* a single Ni adatom on monolayer 1T-PtSe2: DFT-PBEsol (remark: the same calculation in r2SCAN+rVV10 missed its lab check on metal adatoms) adsorption energy relative to the free atom (negative = bound) -3.568 eV
* lone Pd ad-atom directly on InP(110), with no layer in between: DFT-PBEsol (remark: the same calculation in r2SCAN+rVV10 missed its lab check on metal adatoms; the adatom is metastable, as it's lower once it enters or rearranges the surface; it lies within the top layers, so is no ordinary adatom) adsorption energy relative to the free atom (negative = bound) -4.014 eV
* a single Co adatom on Ta(110) with Pb in a quarter of its top layer: r2SCAN+rVV10 (remark: this method missed its lab check on metal adatoms; the adatom is metastable, as it's lower once it enters or rearranges the surface; functionals disagree on its spin; the added element's arrangement is assumed) adsorption energy relative to the free atom (negative = bound) -4.005 eV
* a single H adatom on bare monoclinic ZrO2(-111): r2SCAN+rVV10 (remark: not checked against measurements; may depend on the cell and k-mesh) adsorption energy relative to the free atom (negative = bound) -1.308 eV
* single Ni adatom on bare CoSi2(111), ending in a Si-Co-Si trilayer: r2SCAN+rVV10 (remark: this method missed its lab check on metal adatoms) adsorption energy relative to the free atom (negative = bound) -5.747 eV
* one adsorbed B atom on an Cu(110) substrate: DFT-PBEsol (remark: not checked against measurements; the adatom is metastable, as it's lower once it enters or rearranges the surface) adsorption energy relative to the free atom (negative = bound) -5.691 eV
* single Al adatom on the Al_0.75Pd_0.25 surface alloy on Al(111) (alloyed in the top layer only): DFT-PBEsol (remark: the same calculation in r2SCAN+rVV10 missed its lab check on metal adatoms; the added element's arrangement is assumed) adsorption energy relative to the free atom (negative = bound) -3.569 eV
* single Ag atom adsorbed on clean WC(0001) with W as the outermost layer: rev-vdW-DF2 (remark: the same calculation in r2SCAN+rVV10 missed its lab check on metal adatoms) adsorption energy relative to the free atom (negative = bound) -2.755 eV